BiSb3S6 (space group P21/m), Ge dopant on a Sb site (Ge_Sb) (site 1 of 3), sublattice concentration 1/12 / DFT-r2SCAN / substitution energy 0.8 eV
ZnCd4SeTe4 (space group I-4m2), In dopant on a Cd site (In_Cd) (next to 4 Te), sublattice concentration 1/20 / DFT (LDA) (remark: doubtful: it includes the strain energy of another functional's geometry) / substitution energy 0.8 eV
cubic double perovskite strontium aluminum niobate, Zn dopant on an Al site (Zn_Al), sublattice concentration 1/4 / DFT-r2SCAN / substitution energy 6.5 eV
Al2ScN3 (space group Cm), Mg dopant on a Sc site (Mg_Sc) (site 2 of 2), sublattice concentration 1/6 / SevenNet-0 (machine-learned potential) / substitution energy 2.3 eV
CaPtZnAl2 (space group I4mm), Au substituting for Zn, 1 in 9 / DFT (LDA) (remark: doubtful: it includes the strain energy of another functional's geometry) / substitution energy -0.9 eV
Zn6Ni (space group Cmcm), Cd dopant on a Zn site (Cd_Zn) (next to 2 Ni and 7 Zn), sublattice concentration 1/24 / r2SCAN-L (remark: doubtful: it includes the strain energy of another functional's geometry) / substitution energy 0.2 eV
V4CrMn3 (space group P4/mmm), Nb substituting for Cr, 1 in 4 / DFT-HSE06 / substitution energy 0.4 eV
CuBa2O3 (space group Immm), Al dopant on a Cu site (Al_Cu), sublattice concentration 1/5 / DFT-HSE06 / substitution energy -4.7 eV
rutile lead(IV) oxide, Se dopant on an O site (Se_O), sublattice concentration 1/16 / DFT-PBEsol / substitution energy 2.5 eV
SnIn2CuAu2 (space group P-4m2), Pd dopant on a Cu site (Pd_Cu), sublattice concentration 1/4 / DFT-HSE06 / substitution energy -0.6 eV
HgMgS2 (space group Cm), Cu dopant on a Mg site (Cu_Mg) (site 2 of 2), sublattice concentration 1/8 / DFT-r2SCAN / substitution energy 3.3 eV
In6NP3As2 (space group Pm), Pb substituting for In (site 2 of 6), 1 in 12 / DFT-HSE06 (remark: doubtful: it includes the strain energy of another functional's geometry) / substitution energy 1.2 eV
Zr4O (space group R-3), C dopant on an O site (C_O) (site 1 of 2), sublattice concentration 1/6 / MACE-MPA-0 (machine-learned potential) / substitution energy 4.1 eV
ZrCuGe2 (space group P4/nmm), Si substituting for Ge (4-fold site), 1 in 16 / GAM (remark: doubtful: it includes the strain energy of another functional's geometry) / substitution energy -0.4 eV
CdSr2AsSb (space group Cmc21), Sn dopant on a Sb site (Sn_Sb), sublattice concentration 1/6 / DFT (LDA) (remark: doubtful: it includes the strain energy of another functional's geometry) / substitution energy 1.2 eV
Ti3Co2Pd2As4 (space group Pm), Ir substituting for Pd (10-fold site), 1 in 6 / PET-OMAD-S (machine-learned potential) / substitution energy 0.5 eV
Cu3Pt (space group Pm-3m), As dopant on a Cu site (As_Cu), sublattice concentration 1/24 / PET-OMAD-S (machine-learned potential) / substitution energy -0.1 eV
BaCa2Mg (space group P4/mmm), In substituting for Mg, 1 in 8 / WC / substitution energy -1.1 eV
A-lanthana, H dopant on an O site (H_O) (4-fold site), sublattice concentration 1/27 / DFT-PBEsol / substitution energy 5.5 eV
Rb2ZnPo2 (space group Ibam), B substituting for Zn, 1 in 6 / DFT-r2SCAN / substitution energy 3.8 eV
AlAuMoTi (space group Pmmm), Nb dopant on a Ti site (Nb_Ti), sublattice concentration 1/8 / DFT-PBEsol / substitution energy 0.5 eV
AlPtRuTi (space group P4mm), Sc dopant on a Ti site (Sc_Ti), sublattice concentration 1/8 / PET-OMat-S (machine-learned potential) / substitution energy -0.2 eV
Cu3MnSr2As4 (space group P-4m2), Si dopant on an As site (Si_As) (site 2 of 3), sublattice concentration 1/16 / MACE-MPA-0 (machine-learned potential) (remark: not the ground state) / substitution energy 0.5 eV
Ga7InP5As3 (space group Pm), Si dopant on a Ga site (Si_Ga) (site 2 of 7), sublattice concentration 1/28 / DFT-PBEsol (remark: doubtful) / substitution energy 1.1 eV
Sc4CNSe2 (space group P2/m), vanadium dopant on a Sc site (next to 2 C and 1 N), sublattice concentration 1/16 / DFT-r2SCAN / substitution energy 1.8 eV
InZr4N3 (space group P63/mmc), O dopant on a N site (O_N) (site 2 of 2), sublattice concentration 1/18 / SevenNet-0 (machine-learned potential) / substitution energy -0.9 eV
PtSi3As2 (space group P1), Au dopant on a Pt site (Au_Pt) (site 2 of 2), sublattice concentration 1/6 / PET-OMAD-S (machine-learned potential) / substitution energy 2.0 eV
Ti4Zn (space group I4/mmm), Nb substituting for Ti (next to 12 Ti), 1 in 20 / PET-OMat-S (machine-learned potential) / substitution energy 0.2 eV
PtCaAs (space group Pmc21), Hf dopant on a Ca site (Hf_Ca) (next to 4 As and 6 Pt), sublattice concentration 1/8 / DFT-r2SCAN / substitution energy 1.2 eV
Hg10SSeTe8 (space group P1), Bi substituting for Te (site 7 of 8), 1 in 16 / DFT-PBEsol / substitution energy 1.0 eV
thortveitite-type lutetium pyrosilicate, Ba dopant on a Lu site (Ba_Lu), sublattice concentration 1/6 / r2SCAN+D3(BJ) / substitution energy 4.8 eV
Al2Nb3C (space group P4132), Ni dopant on an Al site (Ni_Al), sublattice concentration 1/8 / DFT-r2SCAN / substitution energy 0.1 eV